Cs3Bi2Br9 in P-3m1 by HSE06@PBE → computed electronic band gap 3.11 eV; vs observed: band gap = 2.56 eV (undoped)
SnSSe in P21/m, sheet, 2 layers by PET-OMAD-S+D3(BJ) (machine-learned potential) → cleavage energy E_cl 0.55 J/m²